Simulation summary

- gas-phase protolysis Pt(MeCp)(CH3)3 + (CH3)3CNH2 → Pt((CH3)3CNH)(MeCp)(CH3)2 + CH4: ωB97X-D3(BJ) molar activation entropy from infinitely separated reactants along the singlet reaction path at 1 bar and 298 K -195.5 J/(mol K), ZPE(TS) − ΣZPE(isolated reactants) for the singlet path -9.8 kJ mol⁻¹
- α-cristobalite SiO2(101) with 4.9 Q³ silanols/nm², C atom (in a molecule with no bond to the surface; bonded to H, 2 C and Co; one of 5 alike) of intact adsorbed CoCp(CO)2, at a coverage of 0.61/nm²: HSE06 ΔSCF on r2SCAN+rVV10 geometries (remark: not checked against measurements) core-level C 1s binding-energy shift (relative to C bonded to H, 2 C and Co in gaseous CoCp(CO)2) 0.04 eV
- cubic yttrium sesquioxide (space group No. 206), defect pair of a germanium dopant on an yttrium site and a silicon dopant on an yttrium site, charge +2, C1 symmetry, local vibrational mode: the highest of 4 found about its light atoms, mainly a stretch of O-Si: r²SCAN fractional contribution to the kinetic energy of the mode from one oxygen atom located 1.66 Å from the defect silicon 0.61, fraction of the mode's kinetic energy localized on the defect's Si atom 0.32, fractional contribution to the kinetic energy of the mode from one oxygen atom located 1.69 Å from the defect silicon 0.03, vibration angle of the defect's Si atom from a ⟨111⟩ direction 21 degrees
- monoclinic hafnium(IV) oxide (space group No. 14), defect pair of a scandium dopant on a hafnium site and a tungsten dopant on a hafnium site, charge +2, spin 1/2, about C1 symmetry, nucleus: O with 3 Hf at 2.03 to 2.16 Å, 2.75 Å from the atom with the most spin: HSE06 integrated p spin density inside the atomic PAW sphere 0.052 electrons
- diamond (space group Fd-3m) doped with 1.56 at.% substitutional silicon on carbon sites (2.8×10²¹ atoms/cm³), periodically repeated neutral dopants, lattice constants fixed at the undoped r2SCAN values, no SOC: LAK on r2SCAN geometries (remark: not checked against measurements) cell volume times rms matrix element of the dopant potential between conduction states separated by 0.88 Å⁻¹ and lying 0.00 eV from the band edge 25 eV Å³
- bare Cu(111) slab, C atom (in C10H14CuO4; bonded to H and 2 C, and to Cu of the surface) of the adsorbed product of the step Cu(acac)2 → Cu(acac)* + acac*, at a coverage of 1.14/nm²: r2SCAN+rVV10 (remark: the product may have lower forms) C–H bond length 1.09 angstrom, internuclear distance of the carbon-carbon bond 1.44 angstrom, interatomic distance of the C-Cu bond (adsorbate to substrate) 2.25 angstrom, Δz above the uppermost heavy atom of the adsorbate-free surface 2.4 angstrom
- amorphous In-Zn oxide (In:Zn = 1:2), O atom (neighbours Zn at 1.93 Å (which has 3 O), Zn at 2.01 Å (4 O), In at 2.18 Å (6 O), In at 2.20 Å (5 O); 2.59 Å from the defect) at an O vacancy (charge +2; the missing O was bonded to 3 In and 1 Zn; nearest metals In at 2.2 Å, Zn at 2.2 Å, In at 2.5 Å, In at 2.5 Å and Zn at 3.2 Å), 1 eV broadening, energy scale calibrated to ZnO's measured peak: r2SCAN with half a core hole (remark: such values missed their lab check; a learned potential made the glass; includes a lasting rearrangement of the glass) O K-edge onset energy (σ = 0.25 Mb) 531.45 eV, centroid energy of the O K-edge absorption spectrum between 528 and 548 eV 538.54 eV, O K-edge XANES peak energy (peak 1 of 2) 533.8 eV, O K-edge absorption peak energy (2nd of 2 peaks) 538.2 eV
- melt-quenched amorphous InGaZnO4 (quench rate 3 K/ps), O atom (bonded to 1 In and 2 Ga; 3.37 Å from the defect) at interstitial H (charge +1; as a hydroxyl; nearest metals Ga at 2.4 Å, Zn at 2.5 Å, In at 2.9 Å, Zn at 3.0 Å and Ga at 3.3 Å): LAK on r2SCAN geometries (remark: such values missed their lab check; a learned potential made the glass) oxygen-17 quadrupolar coupling C_Q -3.87 MHz